First-principles data

r²SCAN+rVV10 run on K3Cu3Sb2 (No. 166) finished: formation enthalpy = -0.27 eV atom⁻¹
r²SCAN run on AlVO4 (No. 131) finished: formation enthalpy = -2.82 eV atom⁻¹
r²SCAN run on CaSc2GaC (No. 123) finished: formation enthalpy = -0.44 eV atom⁻¹
r²SCAN+rVV10 run on RbMgBO3 (No. 198) finished: formation enthalpy = -2.66 eV atom⁻¹
r²SCAN run on RuCu2Be3 (No. 164) finished: formation enthalpy = -0.19 eV atom⁻¹
r²SCAN+rVV10 run on KNaAgBi (P4/nmm) finished: formation enthalpy = -0.24 eV atom⁻¹
r²SCAN run on Lu3Y2Ge3 (No. 193) finished: formation enthalpy = -0.87 eV atom⁻¹
r²SCAN run on K2TiSi4O11 (No. 79) finished: formation enthalpy = -2.97 eV atom⁻¹
r²SCAN run on K2CuF4 (No. 139) finished: formation enthalpy = -2.54 eV atom⁻¹
r²SCAN run on NaCa3SbTe5 (No. 8) finished: formation enthalpy = -1.34 eV atom⁻¹
GGA-PBE run on YPt2Al2 (No. 139) finished: formation enthalpy = -1.12 eV atom⁻¹
r²SCAN+rVV10 run on NbI2Cl3 (No. 31) finished: formation enthalpy = -1.10 eV atom⁻¹
r²SCAN run on BaAu (No. 225) finished: formation enthalpy = -0.76 eV atom⁻¹
r²SCAN run on BaP2O5F2 (No. 5) finished: formation enthalpy = -2.82 eV atom⁻¹
r²SCAN run on ScRhPd2H2 (C2), no spin finished: formation enthalpy = -0.56 eV atom⁻¹
r²SCAN run on Hf3TcNi2Sb3 (No. 44) finished: formation enthalpy = -0.64 eV atom⁻¹
HSE06 run on Na4TiS4 (No. 121) finished: formation enthalpy = -1.33 eV atom⁻¹
rev-vdW-DF2 run on Zr2SeBr5 (No. 38) finished: formation enthalpy = -1.37 eV atom⁻¹
r²SCAN+rVV10 run on PbSnS2 (No. 166) finished: formation enthalpy = -0.55 eV atom⁻¹
HSE06 run on SrCuBi (No. 194) finished: formation enthalpy = -0.69 eV atom⁻¹
r²SCAN+rVV10 run on HgTaS2 (No. 187) finished: formation enthalpy = -0.89 eV atom⁻¹
r²SCAN+rVV10 run on InRhF6 (R-3) finished: formation enthalpy = -2.31 eV atom⁻¹
r²SCAN run on IrP (Pnma) finished: formation enthalpy = -0.45 eV atom⁻¹
r²SCAN+rVV10 run on K2Pd3Te4 (No. 69) finished: formation enthalpy = -0.68 eV atom⁻¹
r²SCAN run on TiRhH (No. 123) finished: formation enthalpy = -0.58 eV atom⁻¹
r²SCAN run on PtCu3H (No. 221) finished: formation enthalpy = 0.00 eV atom⁻¹
r²SCAN run on CaPdCd (No. 189) finished: formation enthalpy = -0.62 eV atom⁻¹
r²SCAN run on Ca3Au4Zn2Ga5 (Immm) finished: formation enthalpy = -0.56 eV atom⁻¹
r²SCAN run on Pt2HgBi (No. 187) finished: formation enthalpy = -0.17 eV atom⁻¹
r²SCAN run on Zr5F16 (No. 126) finished: formation enthalpy = -3.78 eV atom⁻¹
r²SCAN+rVV10 run on CsLa2CuSe4 (No. 63) finished: formation enthalpy = -1.83 eV atom⁻¹
r²SCAN+rVV10 run on Zr(CN2)2 (No. 12) finished: formation enthalpy = -0.54 eV atom⁻¹